DFT results

α-cristobalite SiO2(101) with a single-silanol density of 4.9 nm⁻², loss peak (mostly the free O-H stretch of hydrogen-bonded OH2 bonded to Y) in the infrared difference spectrum (after less before, reacting groups only, field normal to the surface, 20 cm-1 line width) of the step Y-O-H* + HfCl4 → Y-O-HfCl3* + HCl (earlier: YCp3 binds at O-H and loses Cp as CpH, then H2O replaces the grafted group's Cp with OH, releasing CpH (twice)), supercell cross-section 1.6 nm² by r2SCAN+rVV10 (remark: such values missed their lab check in r2SCAN+rVV10; one OH had gained or lost an atom beforehand, which the equation doesn't show; noisy force constants; the product may have lower forms) -> harmonic frequency ω 3803 cm⁻¹
3C-GaP, substitutional oxygen on the phosphorus site complexed with substitutional oxygen on the phosphorus site, charge +2, C2v symmetry, local vibrational mode: the 3rd highest of 6 found about its light atoms, shared by the defect's O and O by HSE06 at r2SCAN's lattice (remark: may lie within the host's longitudinal optical band) -> vibrational wavenumber in the harmonic approximation using a cell with 64 sites and a single k point 418 cm⁻¹
uncovered rutile SnO2(110) slab, band of the Sn-Cl stretch of Cl bonded to Sn (one mode per cell) at the reacting site after the step MoO2Cl2 → MoO2Cl* + Cl*, supercell cross-section 1.3 nm² by rev-vdW-DF2 (remark: such values missed their lab check in r2SCAN+rVV10; the product may have lower forms; less sure, as it couples to atoms that were held) -> harmonic frequency ω 335 cm⁻¹
diamond-cubic Ge, oxygen interstitial defect complexed with a substitutional sulfur atom, at the measured lattice, charge +1, Cs symmetry, local vibrational mode: the highest of 3, an asymmetric Ge-O-Ge stretch by RPBE (remark: the cell may be too small) -> vibrational wavenumber in the harmonic approximation using a cell with 64 sites and a single k point 787 cm⁻¹
zinc-blende ZnS, zinc vacancy defect complexed with substitutional aluminum on the zinc site, charge -1, Cs symmetry, local vibrational mode: the 2nd highest of 5 found about its light atoms by HSE06 at r2SCAN's lattice (remark: the defect has a further local mode, which wasn't calculated) -> vibrational wavenumber in the harmonic approximation using a cell with 64 sites and a single k point 421 cm⁻¹
wurtzite GaN (P63mc), Si on Ga's site next to interstitial N, charge +1, Cs symmetry, local vibrational mode: the 7th highest of 11, mostly of atoms other than the defect's N and Si, in a phonon gap by r²SCAN (remark: its lab check passed, but had no case like this) -> harmonic frequency ω 513 cm⁻¹
bare ruthenium (0001) substrate, band of the bend of CH bonded to two C and Ru (mixed with the C-C stretch of CH bonded to two C and Ru; the 2nd highest in wavenumber of 7 such; 2 modes per cell) at the reacting site after the step C5H5* → C5H4* + H* (earlier: Cp is adsorbed alone), supercell cross-section 1.0 nm² by GGA-PBEsol (remark: such values missed their lab check in r2SCAN+rVV10; the product may have lower forms) -> mean harmonic wavenumber weighted by IR intensity 1200 cm⁻¹
4H-SiC(0001) slab with one OH adsorbed on every first-layer Si atom, band of the Si-O stretch of OH bonded to Si (the higher in wavenumber of 2 such; one mode per cell) at the reacting site before the step O-H* + HfCl4 → O-HfCl3* + HCl, supercell cross-section 1.0 nm² by GGA-PBEsol (remark: an idealized termination) -> harmonic frequency ω 912 cm⁻¹
uncovered hexagonal La2O3(0001), band of the rock of CH3 bonded to N (mixed with the N-C stretch of CH3 bonded to N; the highest in wavenumber of 4 such; one mode per cell) at the reacting site after the step SiMe3(NMe2) → SiMe3* + NMe2*, supercell cross-section 1.2 nm² by rev-vdW-DF2 (remark: such values missed their lab check in r2SCAN+rVV10; the product may have lower forms) -> harmonic frequency ω 1157 cm⁻¹
wurtzite ZnO, substitutional nitrogen on the oxygen site complexed with substitutional copper on the zinc site, charge 0, Cs symmetry, local vibrational mode: the only one, mainly a stretch of Cu-N by PBEsol at r2SCAN's lattice (remark: its lab check passed, but had no case like this; may lie within the host's longitudinal optical band) -> harmonic frequency ω 599 cm⁻¹
cubic InP (#216), hydrogen interstitial defect complexed with substitutional nitrogen on the phosphorus site, charge 0, C3v symmetry, local vibrational mode: the 3rd highest of 4, 2-fold degenerate by HSE06 at r2SCAN's lattice -> vibrational wavenumber in the harmonic approximation using a cell with 64 sites and a single k point 447 cm⁻¹
OH-terminated monoclinic ZrO2(-111) (4.5 bridging OH nm⁻²), band of the bend of OH bonded to Hf and two Zr (the lower in wavenumber of 2 such; one mode per cell) at the reacting site after the step O-HfCl3* + H2O → O-HfCl2(OH)* + HCl (earlier: HfCl4 binds at O-H and loses Cl as HCl), supercell cross-section 1.3 nm² by rev-vdW-DF2 (remark: such values missed their lab check in r2SCAN+rVV10; the product may have lower forms) -> harmonic frequency ω 615 cm⁻¹
bare molybdenum (110) substrate, band of the symmetric C-H stretch of CH3 bonded to Al (one mode per cell) at the reacting site after the step AlHMe2 → AlMe2* + H*, supercell cross-section 1.1 nm² by r2SCAN+rVV10 (remark: such values missed their lab check in r2SCAN+rVV10; the product may have lower forms) -> harmonic frequency ω 2998 cm⁻¹, anharmonic frequency (Morse estimate) 2869 cm⁻¹, harmonic wavenumber after deuteration (H → D) 2151 cm⁻¹
HfSiO4 (I41/amd), F on O's site next to Y on Hf's site, charge 0, Cs symmetry, local vibrational mode: the only one, mainly a stretch of Si-F, in a phonon gap by RPBE at r2SCAN's lattice (remark: its lab check passed, but had no case like this) -> harmonic frequency ω 746 cm⁻¹
zinc-blende GaAs (#216), substitutional silicon on the arsenic site complexed with substitutional nitrogen on the arsenic site, charge -1, Cs symmetry, local vibrational mode: the highest of 6 by HSE06 at r2SCAN's lattice -> vibrational wavenumber in the harmonic approximation using a cell with 64 sites and a single k point 480 cm⁻¹
otherwise hydrogen-terminated Si(111) surface, band of the bend of SiH bonded to three Si (2 modes per cell) at the reacting site after the step BH3(g) → BH2* + H* (at two neighbouring top atoms (bare Si and bare Si)), supercell cross-section 1.2 nm² by rev-vdW-DF2 (remark: the product may have lower forms) -> mean harmonic wavenumber weighted by IR intensity 606 cm⁻¹
hydroxyl-covered (0001) face of alpha-Al2O3 with 15.3 bridged OH groups/nm², band of the Si-N stretch of N bonded to two C and Si (one mode per cell) at the reacting site before the step O-H* + O-SiMe2(NMe2)* → (O)2SiMe2* + HNMe2 (earlier: SiMe2(NMe2)2 binds at O-H and loses NMe2 as HNMe2), supercell cross-section 1.4 nm² by r2SCAN+rVV10 (remark: such values missed their lab check in r2SCAN+rVV10; less sure, as it couples to atoms that were held) -> harmonic frequency ω 618 cm⁻¹
(0001)-oriented β-Si3N4 with 6.0 NH2 and 6.0 NH surface species per nm², band of the rock of NH2 bonded to Si (one mode per cell) at the reacting site after the step N-H* + SiMe3Cl → N-SiMe3* + HCl, supercell cross-section 1.5 nm² by GGA-PBEsol (remark: such values missed their lab check in r2SCAN+rVV10; the product may have lower forms) -> harmonic frequency ω 869 cm⁻¹
diamond (C), interstitial carbon complexed with a substitutional silicon atom, charge +1, C1 but nearly Cs symmetry, local vibrational mode: the highest of 3, mainly a stretch of C-C by RPBE at r2SCAN's lattice -> harmonic frequency ω 1876 cm⁻¹
bare iridium (111) substrate, band of the antisymmetric C-H stretch of CH3 bonded to Si (6 modes per cell) at the reacting site before the step Cl* + SiMe3* → SiMe3Cl (earlier: SiMe3Cl dissociates at its bond to Cl), supercell cross-section 1.0 nm² by GGA-PBEsol (remark: such values missed their lab check in r2SCAN+rVV10) -> mean harmonic wavenumber weighted by IR intensity 2999 cm⁻¹
amorphous InGaZnO4 with 6.9 OH per nm², band of the bend of OH bonded to In and Zr (the 2nd highest in wavenumber of 3 such; one mode per cell) at the reacting site after the step O-ZrCl3* + H2O → O-ZrCl2(OH)* + HCl (earlier: ZrCl4 binds at O-H and loses Cl as HCl), 1.2 nm² cell by rev-vdW-DF2 (remark: such values missed their lab check in r2SCAN+rVV10; one small patch, and a learned potential made the glass; other bonds also changed, which the equation doesn't show; the product may have lower forms) -> harmonic frequency ω 857 cm⁻¹
2H-MoS2 (P63/mmc), Se on S's site next to interstitial H, 2H polytype, at the measured lattice, charge +1, C3v symmetry, local vibrational mode: the 2nd highest of 2, a bend or wag of H across its bond to S, 2-fold degenerate by RPBE -> harmonic frequency ω 521 cm⁻¹
clean Si0.75Ge0.25(001)-2×1, band of the antisymmetric As-H stretch of AsH2 bonded to Si (one mode per cell) at the reacting site after the step AsH3(g) → AsH2* + H* (at the two atoms of one dimer (bare Si and bare Si)), 2.4 nm² cell by r2SCAN+rVV10 (remark: the product may have lower forms) -> harmonic frequency ω 2147 cm⁻¹, anharmonic frequency (Morse estimate) 2066 cm⁻¹, harmonic wavenumber after deuteration (H → D) 1529 cm⁻¹
wurtzite AlN (P63mc), Ca on Al's site next to interstitial H, charge 0, Cs symmetry, local vibrational mode: the highest of 3, mainly a stretch of N-H by PBEsol at r2SCAN's lattice -> harmonic frequency ω 3189 cm⁻¹
2H-WS2 (#194), sulfur vacancy defect complexed with substitutional carbon on the sulfur site, 2H polytype, at the measured lattice, charge -1, Cs but nearly C3v symmetry, local vibrational mode: the 2nd highest of 3, mainly a stretch of W-C by HSE -> harmonic frequency ω 774 cm⁻¹
OH-terminated amorphous HfO2 (6.7 OH nm⁻²), band of the Mo-O stretch of O bonded to Mo (one mode per cell) at the reacting site after the step O-H* + MoO2Cl2 → O-MoO2Cl* + HCl, supercell cross-section 1.2 nm² by r2SCAN+rVV10 (remark: such values missed their lab check in r2SCAN+rVV10; one small patch, and a learned potential made the glass; the product may have lower forms) -> harmonic frequency ω 1017 cm⁻¹, harmonic wavenumber after deuteration (H → D) 1017 cm⁻¹
HfZrO4 (#7), substitutional silicon on the hafnium site complexed with substitutional lanthanum on the zirconium site, polar orthorhombic phase, Hf and Zr in alternate (001) planes, charge -1, C1 symmetry, local vibrational mode: the 2nd highest of 3 by r²SCAN (remark: its lab check passed, but had no case like this; may lie within the host's longitudinal optical band) -> harmonic frequency ω 829 cm⁻¹, harmonic frequency with the defect's ²⁸Si replaced by ³⁰Si 822 cm⁻¹, harmonic vibrational frequency with ¹⁸O substituted for ¹⁶O at an O site 1.68 Å from the defect Si atom 820 cm⁻¹
bare anatase TiO2(101), band of the Mo-O stretch of O bonded to Mo and two Ti (one mode per cell) at the reacting site before the step MoO2Cl* → MoO2* + Cl* (earlier: MoO2Cl2 dissociates at its bond to Cl), supercell cross-section 1.2 nm² by GGA-PBEsol (remark: such values missed their lab check in r2SCAN+rVV10) -> harmonic frequency ω 764 cm⁻¹
rhombohedral LaAlO3, hydrogen interstitial defect complexed with a lanthanum vacancy defect, charge -2, C2 symmetry, local vibrational mode: the highest of 2, mainly a stretch of O-H by r²SCAN -> harmonic frequency ω 3674 cm⁻¹, harmonic wavenumber with deuterium substituted for the hydrogen atom of the defect 2673 cm⁻¹, harmonic vibrational frequency with ¹⁸O substituted for ¹⁶O at an O site 0.97 Å from the defect H atom 3662 cm⁻¹